{"formula": "amorphous SiO2 on amorphous InGaZnO4 (model 2)", "case": "Ga atom (bonded to 4 O at 1.80 to 1.89 Å; 6.4 Å into the amorphous InGaZnO4 from the interface) in a stack", "xc": "HSE06 ΔSCF", "remark": "atoms' shifts narrowly missed their lab check; one small model of the interface", "EB − ⟨EB⟩ for Ga 2p (average taken inside the amorphous InGaZnO4) [eV]": -0.03}
{"formula": "the Σ75 (7-51)[11-2] symmetric tilt grain boundary in diamond-cubic Ge", "xc": "PBEsol", "remark": "not checked against measurements", "work of separation of the interface [J m-2]": 1.88}
{"formula": "intermediate of the gas-phase oxidative addition Ru(dmbd)(CO)2 + H2 → RuH2(dmbd)(CO)2", "case": "singlet, with both the old and the new bonds; dmbd: 2,3-dimethylbutadiene", "xc": "ωB97X-D3(BJ)", "entropy minus the summed entropies of the isolated reactants, all at 1 bar and 298 K [J/(mol K)]": -126.7, "Hirshfeld fragment charge (first reactant) [e]": -0.02}
{"formula": "a-Al2O3 (7.2 OH/nm²)", "case": "dichlorodimethylsilane adsorbed, 1.11 nm² cell, gas at 10 Pa", "xc": "transition-state theory on HSE06-D3(BJ)//r²SCAN+rVV10", "remark": "not checked against measurements; one patch of a glass that a learned potential made; the slab has a lower form", "log10 of the equilibrium site occupancy (fraction of sites) by the intact molecule at 250 °C, neglecting reactions": -5.0}
{"formula": "Si0.5Ge0.5(100)-(2×1), with one H on each dimer atom", "case": "etch step (*GeH)(*Si)2SiH + HF(g) → (*Si)2SiHF + *GeH2 (HF breaking the Si-Ge dimer bond), at the Si that starts bonded to H at 1.49, Si at 2.35, Si at 2.36 and Ge at 2.46 Å, whose 2.46 Å bond breaks, 1.22 nm² cell", "xc": "HSE06-D3(BJ)//r²SCAN+rVV10", "remark": "r2SCAN+rVV10 missed its lab check on barriers; one random arrangement of the alloy", "activation barrier relative to the adsorbed reactants [eV]": 1.48, "ΔE‡ measured from the separated reactants [eV]": 1.34, "reverse barrier [eV]": 2.36}
{"formula": "formation of the MnBr2⁺/Br⁻ ion pair in electron collisions with free MnBr3 molecules", "xc": "ωB97M-V//ωB97X-D3(BJ)", "remark": "not checked against measurements; spin-contaminated", "thermochemical threshold at 0 K [eV]": 8.04}
{"formula": "4H-SiC", "sg": "P63mc", "case": "P on Si's site next to interstitial O, in its lowest form at each charge", "xc": "HSE06", "remark": "not checked against measurements", "lowest principal value of the force dipole tensor at defect charge q = -1, Fermi level at the top of the valence band (positive when it dilates the crystal) [eV]": 7.1, "intermediate principal component of the defect elastic dipole in charge state -1, Fermi energy at the valence-band maximum, positive for a defect that expands the host [eV]": 9.6, "elastic dipole tensor, max. principal value (q = -1, EF at VBM, > 0 for expansion) [eV]": 13.8}
{"formula": "amorphous In-Ga-Zn oxide (In:Ga:Zn = 10:1:1)", "case": "O atom (neighbours In at 2.09 Å (which has 5 O), In at 2.15 Å (5 O), In at 2.31 Å (5 O), In at 2.51 Å (5 O); 2.47 Å from the defect) at an O vacancy (charge +2; the missing O was bonded to 4 In; nearest metals In at 2.2 Å, In at 2.5 Å, In at 2.6 Å, In at 2.6 Å and In at 3.7 Å)", "xc": "HSE06 on r²SCAN geometries", "remark": "such values missed their lab check; a learned potential made the glass", "nuclear quadrupole coupling constant C_Q of ¹⁷O [MHz]": -4.07, "asymmetry parameter of the nuclear quadrupole interaction": 0.80}
{"formula": "a free-standing (110) film of 6 cation layers cut from tetragonal (P42/nmc) Hf0.5Zr0.5O2", "case": "indexed on a 3.6 × 3.6 × 5.2 Å cell, Hf and Zr in alternate planes, at +1.5% biaxial strain, bare, held to its symmetry", "xc": "one-shot HSE06 on r²SCAN+rVV10 orbitals and geometries", "remark": "not checked against measurements", "bulk energy difference ΔE (equally strained parent crystal minus unstrained monoclinic P21/c) [meV per cation]": 145.6}
{"formula": "the gas-phase dissociative electron attachment e⁻ + (CF3)2CHOH → CF3CHCF3⁻ + OH", "case": "parent molecule: hexafluoroisopropanol", "xc": "ωB97M-V//ωB97X-D3(BJ)", "remark": "not checked against measurements", "thermochemical threshold at 0 K [eV]": 1.43}
{"formula": "the reaction SiI3OCH3* → SiI2OCH3* + I* on Si-terminated TaSi2(10-12)", "xc": "rev-vdW-DF2", "remark": "this method missed its lab check", "intrinsic activation energy of the surface step, from the adsorbed reactant [eV]": 0.21, "Ea,app (from the gas-phase reactant) [eV]": -0.49}
{"formula": "gas-phase reaction Fe(CO)4(PH3) → Fe(CO)4 + PH3", "xc": "a collision-limit estimate on CCSD(T)//PBE0-D3(BJ)", "remark": "not checked against measurements; a ground state's spin is unsure; the program warned about an electronic state; a large T1 diagnostic", "upper-limit estimate of log10(k∞ / s⁻¹) at T = 200 °C": 0.7, "upper-limit estimate of log10(k∞ / s⁻¹) at T = 300 °C": 3.9, "upper-limit estimate of log10(k∞ / s⁻¹) at T = 400 °C": 6.2}